Simulation summary

1. Cu2CdSiTe2S2 (Fmm2), conduction electrons: HSE06+SOC Seebeck coefficient α for a doping density of 1e+18/cm³ at 900 K -516 uV/K, Seebeck coefficient α for a doping density of 1e+19/cm³ at 900 K -324 uV/K, Seebeck coefficient α for a doping density of 1e+20/cm³ at 900 K -156 uV/K